| crystal | space group | functional | mean atomic volume [Å³/atom] |
|---|---|---|---|
| triclinic C₄H₈N₂O₂Se | P1̄ | PET-MAD-S 1.6+D3(BJ) (machine-learned potential) | 9.7 |